Calculated properties

At the r²SCAN with HSE06 band edges level, Ta3B4 on O-terminated diamond(111) (remark: this method failed its lab check) shows an electron barrier of 3.58 eV and a hole barrier of 1.72 eV.
At the r²SCAN with HSE06 band edges level, Mo2C on Si(001) (remark: this method failed its lab check) shows an electron barrier of 0.42 eV and a hole barrier of 0.70 eV.
According to r²SCAN+rVV10 with HSE06 band edges, P-62m TaN(10-11) on Pnma BaCO3(101) (remark: this method failed a lab check: a barrier's change between two metals on one substrate) has an electron barrier of 1.54 eV and a hole barrier of 4.73 eV.
At the r²SCAN+rVV10 with HSE06 band edges level, Pt(111) on MgTiO3(10−14) (ilmenite structure) shows an electron barrier of 1.90 eV.
According to r²SCAN+rVV10 with HSE06 band edges, the Sn(100)–single-layer HfSe$_2$ interface (remark: this method failed a lab check: a barrier's change between two contacts, against spectra) has an electron barrier of 0.231 eV and a hole barrier of 0.905 eV.
At the r²SCAN+rVV10 with HSE06 band edges level, Fd-3m SrPd2(110) on F-43m GaAs(110) (remark: this method failed a lab check: a barrier's change between two metals on one substrate) shows an electron barrier of 0.77 eV and a hole barrier of 0.54 eV.
According to r²SCAN+rVV10 with HSE06 band edges, monolayer GaTe on Al(100) (remark: this method failed a lab check: a barrier's change between two contacts, against spectra) has an electron barrier of 0.776 eV and a hole barrier of 1.347 eV.
At the r²SCAN with HSE06 band edges level, Lu$_3$Si$_5$ on ZnTe(001) (remark: this method failed a lab check: a barrier's change between two contacts on one III–V crystal; this method failed a lab check: a barrier's change between two nitrides or other such compounds on Si or Ge) shows an electron barrier of 1.24 eV and a hole barrier of 0.72 eV.